Calculated properties

HfN₄Zr₃ (space group C2/m, #12), -3% [100] uniaxial strain, lateral dimensions fixed
functional: PET-MAD-S 1.6 (machine-learned potential)
strain energy: 12.17 meV/atom
uniaxial stress σ (positive in tension): -11.04 GPa

MoS₄W (space group P6̄m2, #187), +1% (0001) biaxial strain
functional: optB88-vdW
strain energy: 3.133 meV/atom
avg. in-plane stress (+ = tension): 2.678 GPa

AlAs₃Ga₃Sb (space group P3m1, #156), +1.2% (101̄0) biaxial strain
functional: GGA-PBEsol
strain energy: 2.410 meV/atom
avg. in-plane stress (+ = tension): 1.455 GPa

GaInO₃ (space group R3c, #161), shear strain of +3.6% between the [11̄00] and [112̄0] directions
functional: GGA-PBEsol
strain energy: 3.719 meV/atom
shear stress τ: 2.981 GPa

AgAlCoCu (space group I4̄m2, #119), -1% (001) biaxial strain
functional: PET-OMat-S (machine-learned potential)
strain energy: 1.173 meV/atom
avg. in-plane stress (+ = tension): -1.423 GPa

Ge₂Si (space group C2/m, #12), +1% (001) biaxial strain
functional: SCAN
strain energy: 2.245 meV/atom
avg. in-plane stress (+ = tension): 1.694 GPa

21R-carborundum, shear strain of +6.75% between the [0001] and [11̄00] directions
functional: PET-OMAD-S (machine-learned potential)
strain energy: 22.65 meV/atom
shear stress τ: 10.35 GPa

elemental silicon (Si) (space group C2/m, #12), -0.8% (001) biaxial strain
functional: GGA-PBE
strain energy: 1.335 meV/atom
avg. in-plane stress (+ = tension): -1.268 GPa

3R-molybdenum(IV) selenide (space group R3m, #160), -1% (0001) biaxial strain
functional: LDA
strain energy: 2.969 meV/atom
avg. in-plane stress (+ = tension): -2.381 GPa

ClNa₂O₈P (space group P3, #143), +3% [0001] uniaxial strain, lateral dimensions fixed
functional: MACE-MPA-0 (machine-learned potential)
strain energy: 2.338 meV/atom
uniaxial stress σ (positive in tension): 0.967 GPa

Mo₂Ta₂W (space group Fmmm, #69), +3% (001) biaxial strain
functional: EAM (force field)
strain energy: 34.03 meV/atom
avg. in-plane stress (+ = tension): 10.41 GPa

YSc2InN4 (space group P2/m), +4.5% shear strain between [100] and [010]
functional: GGA-PBEsol
strain energy: 10.13 meV/atom
shear stress τ: 5.857 GPa